First-principles data

We ran HSE06 on triclinic CuZn3InS5 (space group P1, no. 1) and found that its calculated energy band gap is 2.15 eV.
We ran HSE06 on MgMoN2 (space group P63/mmc) and found that its calculated energy band gap is 1.24 eV.